Q: What does harmonic transition-state theory on rev-vdW-DF2 give for the bond scission of adsorbed CHNH2 that gives CHNH* and H* on ruthenium (10-15) (remark: this method missed its lab check on barriers)?
A: The log10 of the forward rate constant in s⁻¹ at 200 °C is 7.2, the log10 of the forward rate constant in s⁻¹ at 300 °C is 8.2, the log10 of the forward rate constant in s⁻¹ at 400 °C is 8.9 and the log10 of the site-normalized backward rate constant in s⁻¹ at unit coverages, 300 °C is 0.6.

Q: What does transition-state theory on rev-vdW-DF2//r²SCAN+rVV10 give for (cyclopentadienyl)tris(dimethylamido)hafnium adsorbed on a full inhibitor layer of butylamine (bound by BuNH2 → C4H11N*; 1.7 per nm²) on amorphous Si3N4 with 4.3×10¹⁴ cm⁻² NH2 and 4.3×10¹⁴ cm⁻² NH (1.16 nm² cell) (remark: not checked against measurements; one patch of a glass that a learned potential made; the slab has a lower form; with estimated vibrations)?
A: The Arrhenius activation energy for molecular desorption (250 °C) is 0.83 eV, the log10 of the rate coefficient for molecular desorption in s⁻¹ at 150 °C is 9.2, the log10 of the rate coefficient for molecular desorption in s⁻¹ at 250 °C is 11.1 and the log10 of the rate coefficient for molecular desorption in s⁻¹ at 350 °C is 12.4.

Task: estimate the r2SCAN meta-GGA result for an O vacancy (charge +1; the missing O was bonded to 2 In and 1 Zn; nearest metals In at 2.1 Å, Zn at 2.5 Å, In at 2.5 Å, Ga at 3.1 Å and Ga at 3.6 Å) in low-density non-crystalline InGaZnO4 (mass density 4.75 g/cm³) (remark: not checked against measurements; a learned potential made the glass; this form is never the stable one in HSE06).
Answer: square root of the second central moment of the full EPR spectrum due to In, Ga and H hyperfine interactions 529.3 mT, RMS field spread σB of the whole In, Ga and H EPR hyperfine pattern about its center of gravity (largest single-nucleus contribution excluded) 27.3 mT and participation ratio (PR) of the spin density as a fraction of a roughly 170-atom cell 0.025

Task: estimate the PBEsol ΔSCF on r²SCAN+rVV10 geometries result for a Si atom (in C4H13N2Si; bonded to H and 2 N, and to O of the surface) of reacted SiH(NMe2)3 (split into C4H13N2Si (on O) and C2H6N (on Si)) on dried a-SiO2 with strained, exposed Si atoms and 1.4 free OH groups per nm² (coverage 0.69 per nm²) (remark: not checked against measurements; one small patch, and a learned potential made the glass; the surface is metastable, as it has a lower form; other products may be lower).
Answer: core-level Si 2p3/2 binding-energy shift (relative to Si bonded to H and 3 N in gaseous SiH(NMe2)3) 0.91 eV

Task: estimate the r²SCAN+rVV10 result for a loss peak (mostly the Ge-H stretch of GeH2 bonded to two Si; the lower in wavenumber of 2 such) in the infrared difference spectrum (after less before, reacting groups only, field normal to the surface, 20 cm-1 line width) of the step H* + H* → H2(g) (with one atom from each of two neighbouring top atoms that aren't dimerised (SiH-H and GeH-H); each site atom also has an outer H) on Si(001)-2x1 with a chemisorbed H layer (2.4 nm² cell) (remark: the product may have lower forms).
Answer: harmonic vibrational frequency 2090 1/cm

Task: estimate the PW6B95-D3(BJ)//ωB97X-D3(BJ) result for the complex of MoO2BrI with AlBrI2 formed when MoO2Br2 and AlI3 exchange ligands in the gas phase (singlet) (remark: not checked against measurements).
Answer: enthalpy at 298 K with respect to the infinitely separated reactants -102.6 kJ/mol

Task: estimate the r²SCAN+rVV10 result for the reaction Ge-O + H2 → Ge-H + H-O of one molecule with one Ge-O bond in amorphous GeO2 (at one 1.77 Å bond picked for a low transition state, with the attacked Ge bonded to 4 O, and the leaving O to 2 Ge at an angle of 116° to the bond) (remark: barely checked against measurements; a learned potential made the glass; probably about 0.2 eV too low, to judge by coupled cluster on molecules; reducing the cations instead may be far more favourable).
Answer: transition state energy ETS (referenced to the free gas and pristine glass) 1.32 eV and activation energy Ea from the lowest-energy pre-reaction state at the bond 1.42 eV

Task: estimate the r²SCAN ΔSCF on HSE06 geometries result for a Hf atom (bonded to 7 O at 2.05 to 2.37 Å; 1.4 Å into the amorphous HfO2 from the interface) in a stack of HfO2 on In3GaZn2O8 (both amorphous) (remark: atoms' shifts narrowly missed their lab check; one small model of the interface; the frozen core made Hf's shifts 21% too large in test molecules).
Answer: core-level shift (CLS) of Hf 4f from its mean binding energy at interior sites of the amorphous HfO2 0.21 eV

Task: estimate the transition-state theory on r²SCAN+rVV10 result for tricarbonyl(2,3-dimethylbutadiene)ruthenium adsorbed on a full inhibitor layer of ethanol (bound by EtOH → C2H5O* + ½ H2; 4.7 per nm²), less one molecule per cell, on bare Cu(111) surface (1.48 nm² cell) (remark: not checked against measurements; with estimated vibrations).
Answer: Arrhenius activation energy for molecular desorption (250 °C) 0.62 eV, lg(A/s⁻¹) for desorption of the undissociated molecule, T = 250 °C 18.4, log10 of the rate coefficient for molecular desorption in s⁻¹ at 150 °C 11.1 and log10 of the rate coefficient for molecular desorption in s⁻¹ at 250 °C 12.5

Q: What does CCSD(T)//PBE0-D3(BJ) give for the gas-phase reaction GeI → Ge + I (remark: spin-orbit coupling is treated only roughly)?
A: The bond strength as the dissociation enthalpy at T = 298 K is 265.2 kJ/mol.

Q: What does rev-vdW-DF2 give for the reaction SiBr2I* → SiBr2* + I* on Si-terminated hexagonal MoSi2(10-11) (remark: not checked against measurements; the surface itself rearranges)?
A: The reaction energy with each species adsorbed separately is -0.83 eV.

Q: What does PBEsol + Landauer transport give for B at the Σ9 (221)[1-10] symmetric tilt grain boundary in fcc Rh (interstitial, 2.31 solute atoms per nm²) (remark: the same calculation in r2SCAN missed its lab check on pure metals' clean boundaries; may not be converged)?
A: The segregation-induced change in GB specific resistance is 0.033 fΩ m², the resistance-area product is 0.441 fΩ m², the mean electron reflectivity is 49.7 % and the area-normalised Landauer conductance, G/A is 1.128 ×10¹⁵ S/m².

Task: estimate the r2SCAN meta-GGA result for an O atom (bonded to 1 Ga and 2 Zn; 3.15 Å from the defect) at an O vacancy holding one H (charge -1; as H on metal; the missing O was bonded to 1 In and 3 Zn; nearest metals Ga at 1.5 Å, In at 1.8 Å, Zn at 2.5 Å, Zn at 2.6 Å and Zn at 3.3 Å) in amorphous oxide with a metal composition of In:Ga:Zn = 1:1:4 (remark: not checked against measurements; a learned potential made the glass; metals trap two of the electrons, and in HSE06 such forms are almost never as stable as charge +1; without the cell's charged background, about 0.2 eV higher per unit of positive charge; with the core hole its sign may differ).
Answer: initial-state ΔBE(O 1s) vs. the O mean in the defect-free film -0.27 eV and initial-state oxygen 1s core-electron binding energy minus that of the same atom without the defect 0.20 eV

Task: estimate the B2GP-PLYP-D3(BJ)//ωB97X-D3(BJ) result for the gas-phase dissociative electron attachment e⁻ + SiI2 → SiI⁻ + I (remark: not checked against measurements).
Answer: thermochemical onset at 0 K 1.40 eV

Q: What does ωB97M-V//r²SCAN+rVV10 give for the reaction CH3* + H* → CH2* + H2(g) (elimination from an adsorbed fragment; the group's H leaves with the other site's H, and its C atom bonds to that site) at an atom of a step's edge and a top atom bonded to it (C-CH3 and Si-H) on 4H-SiC(0001) with single-bilayer steps and hydrogen passivation everywhere but the reaction site (2.62 nm² cell) (remark: not checked against measurements)?
A: The activation energy Ea is 3.76 eV and the reverse activation barrier measured from the adsorbed final state is 1.37 eV.

Q: What does DFT (PBEsol) give for wurtzite AlN alloyed with Ca and Zr at 16.7% and 16.7% of the cation sites, respectively ((0001) film at -1% biaxial strain, one quasi-random Al32Ca8Zr8N48 cell) (remark: the same calculation in r2SCAN+rVV10 missed its lab check)?
A: The kt² is 9.7 %.